With r2SCAN, we obtain for Co1 Ru2 W1 (P4/mmm) a width of hyperbolic range of 0.00 eV and a mean interband ε2 from 800 to 2500 nm of 61.

With r2SCAN, we obtain for Hg3 Sr1 (P6$_{3}$/mmc) an absorption of a small sphere in water (400 to 700 nm) of 25 μm²/μm³ and an absorption of a small sphere in water (700 to 1350 nm) of 6.2 μm²/μm³.

Calculations on Cl8 Ge2 Rb1 V1 (P-1) with r2SCAN+U+rVV10 yield an electron effective mass of 11.00 electron masses.

With r2SCAN, we obtain for PtCu2Zn5 (I4/mmm) an interband ε2 (3 eV) of 9.9 and an interband ε2 (5 eV) of 6.9.